rev-vdW-DF2 predicts that Al(CH3CH(CH3)O)Cl2* on Al-terminated Al3Ti(110) has a carbon–oxygen bond length in the adsorbate of 1.47 Å and a maximum Al-Cl bond length within the adsorbate of 2.37 Å.